Computed values

Compound; System; Method; Remark; Core-level Ru 3d5/2 binding energy (from the Fermi level, calibrated to one measured line) [eV]; Core-level Ru 3d5/2 binding-energy shift (relative to the substrate's own line) [eV]; Initial-state part of the Ru 3d5/2 shift (relative to the substrate's own line) [eV]; Final-state (screening) part of the Ru 3d5/2 shift (relative to the substrate's own line) [eV]
pristine Ru(0001); "surface Ru atom (bonded to 9 Ru, and to Cl and Al of the adsorbate; level with the adsorbate-free surface's top heavy atom) beside intact adsorbed AlMe2Cl, adsorbed at a surface density of 0.99 × 10¹⁴ per cm²"; r²SCAN ΔSCF on r²SCAN+rVV10 geometries; "its lab check passed, but had no case like this; at best metastable, as a reacted form is lower"; 279.72; -0.28; -0.26; -0.02